Within ωB97X-D3(BJ), gaseous AgCl(N2)⁺ (doublet, cation of: chloro(dinitrogen)silver) is found to have a r(Ag-Cl) of 2.406 angstrom, a center-to-ligand Ag-N separation of 2.219 angstrom and a bond angle ∠(Cl–Ag–N) of 180 deg.